DFT results

## isolated neutral Al–Kr atom pair, lowest state found, positive when the dipole vector (− to +) points toward Kr
scalar-relativistic r2SCAN results
dipole moment function μ(R) at R = 0.5 Å: 2.31 D
dipole moment function μ(R) at R = 0.6 Å: 2.17 D
dipole moment function μ(R) at R = 0.7 Å: 3.32 D
dipole moment function μ(R) at R = 0.8 Å: 3.46 D
dipole moment function μ(R) at R = 0.9 Å: 5.04 D
dipole moment function μ(R) at R = 1 Å: 5.21 D

## gaseous MnO(OH), name: hydroxooxomanganese
ωB97M-V without VV10//ωB97X-D3(BJ) results
remark: spin-contaminated
dipole moment μ: 2.15 D

## isolated neutral W–Os atom pair, lowest state found, positive when the dipole vector (− to +) points toward Os
scalar-relativistic r2SCAN results
dipole moment function μ(R) at R = 0.45 Å: -0.73 D
dipole moment function μ(R) at R = 0.5 Å: -0.79 D
dipole moment function μ(R) at R = 0.6 Å: -0.82 D
dipole moment function μ(R) at R = 0.7 Å: 0.31 D
dipole moment function μ(R) at R = 0.8 Å: 0.34 D
dipole moment function μ(R) at R = 0.9 Å: -1.22 D

## gaseous Ru(dmbd), name: (2,3-dimethylbutadiene)ruthenium
ωB97M-V without VV10//ωB97X-D3(BJ) results
dipole moment μ: 2.13 D

## isolated neutral Zr–Te atom pair, lowest state found, positive when the dipole vector (− to +) points toward Te
scalar-relativistic r2SCAN results
dipole moment function μ(R) at R = 2.4 Å: -5.19 D

## isolated neutral Rh–Sb atom pair, lowest state found, positive when the dipole vector (− to +) points toward Sb
scalar-relativistic r2SCAN results
dipole moment function μ(R) at R = 0.35 Å: -2.03 D
dipole moment function μ(R) at R = 0.4 Å: -2.67 D
dipole moment function μ(R) at R = 0.45 Å: -2.72 D
dipole moment function μ(R) at R = 0.5 Å: -3.33 D
dipole moment function μ(R) at R = 0.6 Å: 2.28 D
dipole moment function μ(R) at R = 0.7 Å: 1.47 D

## an isolated pair of neutral Ca and Sr atoms, lowest electronic state found, positive if the Sr end is positive
scalar-relativistic r2SCAN results
dipole moment function μ(R) at R = 2 Å: 0.70 D
dipole moment function μ(R) at R = 2.2 Å: 1.21 D
dipole moment function μ(R) at R = 2.4 Å: 1.24 D
dipole moment function μ(R) at R = 2.6 Å: 1.56 D
dipole moment function μ(R) at R = 2.8 Å: 1.51 D
dipole moment function μ(R) at R = 3 Å: 0.69 D

## gaseous AlEt3(CO)
PBE0-D3(BJ) results
μ: 1.25 D
HOMO energy level: -6.78 eV
theoretical H-L gap: 4.88 eV
zero-point vibrational correction: 526.3 kJ/mol
standard molar entropy at 298 K: 497 J/(mol K)
harmonic ν̃ of the most intense IR band: 2250 cm^-1

## gaseous ScCp3
PBE0-D3(BJ) results
μ: 0.00 D
HOMO energy level: -5.31 eV
theoretical H-L gap: 3.80 eV
zero-point vibrational correction: 664.6 kJ/mol
standard molar entropy at 298 K: 475 J/(mol K)
harmonic ν̃ of the most intense IR band: 808 cm^-1

## gaseous ReI4
PBE0-D3(BJ) results
remark: a ground state's spin is unsure
μ: 0.00 D
HOMO energy level: -6.32 eV
theoretical H-L gap: 2.45 eV
zero-point vibrational correction: 6.3 kJ/mol
standard molar entropy at 298 K: 449 J/(mol K)
harmonic ν̃ of the most intense IR band: 211 cm^-1

## an isolated pair of neutral Al and Ni atoms, lowest electronic state found, positive if the Ni end is positive
scalar-relativistic r2SCAN results
dipole moment function μ(R) at R = 0.2 Å: -5.20 D
dipole moment function μ(R) at R = 0.25 Å: -2.73 D
dipole moment function μ(R) at R = 0.3 Å: -2.57 D
dipole moment function μ(R) at R = 0.35 Å: -2.25 D
dipole moment function μ(R) at R = 0.4 Å: -0.48 D
dipole moment function μ(R) at R = 0.45 Å: 0.26 D

## gaseous SnH2Et, name: ethyldihydridotin
ωB97M-V without VV10//ωB97X-D3(BJ) results
dipole moment μ: 1.02 D

## gaseous Sm2B12C12H72N6, the dimer of Sm(C2H12B2N)3 (C2H12B2N has SMILES [BH3-][N+]([BH3-])(C)C), from the crystal with space group P21/c, 4 formula units per primitive cell
rev-vdW-DF2 results
μ: 0.04 D

## gaseous SiOCl, name: chlorooxosilicon
ωB97M-V without VV10//ωB97X-D3(BJ) results
dipole moment μ: 2.99 D

## gaseous [Cd(NEtMe)2]2
PBE0-D3(BJ) results
μ: 0.25 D
HOMO energy level: -5.13 eV
theoretical H-L gap: 4.64 eV
zero-point vibrational correction: 1149.3 kJ/mol
standard molar entropy at 298 K: 774 J/(mol K)
harmonic ν̃ of the most intense IR band: 2927 cm^-1

## gaseous MoO(OMe)4
PBE0-D3(BJ) results
μ: 3.31 D
HOMO energy level: -7.96 eV
theoretical H-L gap: 5.30 eV
zero-point vibrational correction: 450.8 kJ/mol
standard molar entropy at 298 K: 503 J/(mol K)
harmonic ν̃ of the most intense IR band: 1119 cm^-1

## gaseous SeCl(NEt2)
PBE0-D3(BJ) results
μ: 2.91 D
HOMO energy level: -6.48 eV
theoretical H-L gap: 4.79 eV
zero-point vibrational correction: 369.0 kJ/mol
standard molar entropy at 298 K: 410 J/(mol K)
harmonic ν̃ of the most intense IR band: 349 cm^-1

## gaseous Al(iPr-amd)(CH3)2, iPr-amd: N,N'-diisopropylacetamidinate
PBE0-D3(BJ) results
molecular dipole moment: 3.86 D
HOMO energy level: -6.17 eV
theoretical H-L gap: 5.78 eV
vibrational energy at 0 K: 829.9 kJ/mol
standard molar entropy at 298 K: 579 J/(mol K)

## gaseous V(NHtBu)4
PBE0-D3(BJ) results
μ: 0.25 D
HOMO energy level: -5.83 eV
theoretical H-L gap: 5.05 eV
zero-point vibrational correction: 1448.8 kJ/mol
standard molar entropy at 298 K: 773 J/(mol K)
harmonic ν̃ of the most intense IR band: 1254 cm^-1

## gaseous ZrCl3(OAc), name: (acetato)trichlorozirconium
ωB97M-V without VV10//ωB97X-D3(BJ) results
dipole moment μ: 4.52 D

## gaseous Ni(CH2CHCH2)Cp
PBE0-D3(BJ) results
molecular dipole moment: 0.60 D
HOMO energy level: -5.54 eV
theoretical H-L gap: 4.66 eV
vibrational energy at 0 K: 407.2 kJ/mol
standard molar entropy at 298 K: 379 J/(mol K)

## isolated neutral Ne–Rh atom pair, lowest state found, positive when the dipole vector (− to +) points toward Rh
scalar-relativistic r2SCAN results
dipole moment function μ(R) at R = 0.2 Å: -1.56 D
dipole moment function μ(R) at R = 0.25 Å: 0.18 D
dipole moment function μ(R) at R = 0.3 Å: 0.23 D
dipole moment function μ(R) at R = 0.35 Å: 0.77 D
dipole moment function μ(R) at R = 0.4 Å: 1.22 D
dipole moment function μ(R) at R = 0.45 Å: 1.87 D

## gaseous W(C2H4)2(CO)4, from the crystal with space group Aea2, 2 formula units per primitive cell
rev-vdW-DF2 results
μ: 0.00 D
lowest harmonic vibrational wavenumber: 56 cm^-1
mean distance between bonded tungsten and carbon atoms: 2.184 Å

## isolated neutral H–Mo atom pair, lowest state found, positive when the dipole vector (− to +) points toward Mo
scalar-relativistic r2SCAN results
dipole moment function μ(R) at R = 1.2 Å: 1.33 D
dipole moment function μ(R) at R = 1.3 Å: 1.52 D
dipole moment function μ(R) at R = 1.4 Å: 1.71 D